Within DFT-r2SCAN, monoclinic Ca₂Ni₂Ge₂N in #12 is found to have a nearest neighbours (Ni–N) of 1.80 Å, a nearest neighbours (Ni–Ge) of 2.33 Å and a nearest neighbours (Ca–N) of 2.52 Å.
Within DFT-r2SCAN, orthorhombic Gd₃AcV₄O₁₆ in #21 is found to have a nearest neighbours (V–O) of 1.70 Å, a nearest neighbours (Gd–O) of 2.32 Å and a nearest neighbours (Ac–O) of 2.51 Å.
rhombohedral La₃Rh₈Pt in #166 was studied in DFT-r2SCAN, where its nearest neighbours (Rh–Rh) equals 2.62 Å, its nearest neighbours (Rh–Pt) equals 2.76 Å and its nearest neighbours (La–Rh) equals 3.06 Å.
tetragonal VPd₇ in #139 was studied in DFT-r2SCAN, where its nearest neighbours (Pd–Pd) equals 2.70 Å and its nearest neighbours (V–Pd) equals 2.70 Å.
tetragonal Cu₂ZnIn in #123 was studied in DFT-r2SCAN, where its nearest neighbours (Cu–Zn) equals 2.53 Å and its nearest neighbours (Cu–In) equals 2.80 Å.
Within r2SCAN+rVV10, orthorhombic Li₄Sr₃Sb₄ in #71 is found to have a nearest neighbours (Sb–Sb) of 2.85 Å, a nearest neighbours (Li–Sb) of 2.87 Å, a nearest neighbours (Sr–Sb) of 3.34 Å and a nearest neighbours (Li–Sr) of 3.38 Å.
tetragonal Hf₂ZrPt₄Sb₄ in #121 was studied in DFT-r2SCAN, where its nearest neighbours (Hf–Pt) equals 2.69 Å, its nearest neighbours (Zr–Pt) equals 2.69 Å and its nearest neighbours (Pt–Sb) equals 2.70 Å.
tetragonal BaMg₆In₂ in #123 was studied in DFT-r2SCAN, where its nearest neighbours (Mg–In) equals 2.92 Å, its nearest neighbours (Mg–Mg) equals 3.14 Å and its nearest neighbours (Ba–In) equals 3.74 Å.
trigonal Cs₃SrMg₂Cl₉ in #164 was studied in r2SCAN+rVV10, where its nearest neighbours (Mg–Cl) equals 2.48 Å, its nearest neighbours (Sr–Cl) equals 2.81 Å and its nearest neighbours (Cs–Cl) equals 3.65 Å.
Within DFT-r2SCAN, Ca3Ni6Sb4As2 in Immm is found to have a nearest neighbours (Ni–As) of 2.25 Å, a nearest neighbours (Ni–Sb) of 2.48 Å and a nearest neighbours (Ca–Ni) of 3.16 Å.
Within DFT-r2SCAN, trigonal Ag₂Ga₇ in #162 is found to have a nearest neighbours (Ga–Ga) of 2.76 Å and a nearest neighbours (Ag–Ga) of 2.80 Å.
orthorhombic Ca₅YIn₆ in #71 was studied in DFT-r2SCAN, where its nearest neighbours (Y–In) equals 3.25 Å and its nearest neighbours (Ca–In) equals 3.29 Å.
Within DFT-r2SCAN, orthorhombic Ba₂YbCu₄O₈ in #65 is found to have a nearest neighbours (Cu–O) of 1.82 Å, a nearest neighbours (Yb–O) of 2.37 Å and a nearest neighbours (Ba–O) of 2.73 Å.
Within DFT-r2SCAN, rhombohedral CsPF₆ in #166 is found to have a nearest neighbours (P–F) of 1.62 Å and a nearest neighbours (Cs–F) of 3.21 Å.
Li4MgCdSn2 in P-4m2 was studied in DFT-r2SCAN, where its nearest neighbours (Li–Cd) equals 2.88 Å, its nearest neighbours (Li–Li) equals 2.88 Å, its nearest neighbours (Li–Sn) equals 2.91 Å and its nearest neighbours (Mg–Sn) equals 2.91 Å.
Within DFT-r2SCAN, orthorhombic Cr₂Rh₃Ir₃ in #47 is found to have a nearest neighbours (Cr–Ir) of 2.68 Å, a nearest neighbours (Rh–Ir) of 2.68 Å and a nearest neighbours (Rh–Rh) of 2.68 Å.
Within DFT-r2SCAN, Ni2Ge in P-62m is found to have a nearest neighbours (Ni–Ge) of 2.32 Å.
MgRhPd2B in P4/mmm was studied in DFT-r2SCAN, where its nearest neighbours (Rh–B) equals 2.03 Å, its nearest neighbours (Pd–B) equals 2.07 Å and its nearest neighbours (Mg–Pd) equals 2.90 Å.
orthorhombic ScVRu in #63 was studied in DFT-r2SCAN, where its nearest neighbours (V–Ru) equals 2.51 Å and its nearest neighbours (Sc–Ru) equals 2.71 Å.
tetragonal Ba₂CuAu₃Ga₄ in #115 was studied in DFT-r2SCAN, where its nearest neighbours (Au–Ga) equals 2.59 Å, its nearest neighbours (Cu–Ga) equals 2.59 Å and its nearest neighbours (Ba–Cu) equals 3.46 Å.
Within r2SCAN+rVV10, monoclinic BaP₂ in #12 is found to have a nearest neighbours (P–P) of 2.09 Å and a nearest neighbours (Ba–P) of 3.16 Å.
Within DFT-r2SCAN, rhombohedral Sc₈NSe₄S₃ in #166 is found to have a nearest neighbours (Sc–N) of 2.31 Å, a nearest neighbours (Sc–S) of 2.53 Å and a nearest neighbours (Sc–Se) of 2.72 Å.
orthorhombic Cs₂Cd₃SiAs₄ in #21 was studied in r2SCAN+rVV10, where its nearest neighbours (Si–As) equals 2.45 Å, its nearest neighbours (Cd–As) equals 2.69 Å and its nearest neighbours (Cs–As) equals 3.64 Å.
monoclinic Ta₃CS₃ in #11 was studied in DFT-r2SCAN, where its nearest neighbours (Ta–C) equals 2.19 Å and its nearest neighbours (Ta–S) equals 2.43 Å.